First-principles data

r²SCAN gives the (010) surface plane of Sc5Te2 [Cmcm] (remark: on the second side of (010), next to Sc) a r2SCAN NH3* dissociation barrier of 0.97 eV, a dissociative adsorption barrier of gas-phase NH3 (r2SCAN) of 0.04 eV, an adsorption energy ΔE_ads of NH3 dissociated into neighboring fragments, calculated with r2SCAN of -2.05 eV and a r²SCAN transition state energy for dissociative chemisorption of NH3 of 0.044 eV.

r²SCAN predicts that the (01-15) surface plane of Ti2ScN2 [R-3m] (remark: on (01−15), next to Ti) has a r2SCAN NH3* dissociation barrier of 0.29 eV, a r²SCAN transition state energy for dissociative chemisorption of NH3 of -0.608 eV and an adsorption energy ΔE_ads of NH3 dissociated into neighboring fragments, calculated with r2SCAN of -3.39 eV.

r²SCAN gives the (201) surface plane of Y4GeTe3 [Cmmm] (remark: on (201), N next to Y, H to Ge and Y) a r2SCAN NH3* dissociation barrier of 1.12 eV, a dissociative adsorption barrier of gas-phase NH3 (r2SCAN) of 0.09 eV and a r²SCAN transition state energy for dissociative chemisorption of NH3 of 0.091 eV.

r²SCAN gives the (0001) surface of Ta4AlC3 [P63/mmc] (remark: on the Al side of (0001), next to Al) a r2SCAN NH3* dissociation barrier of 0.80 eV, a r²SCAN transition state energy for dissociative chemisorption of NH3 of -0.52 eV and an adsorption energy ΔE_ads of NH3 dissociated into neighboring fragments, calculated with r2SCAN of -2.23 eV.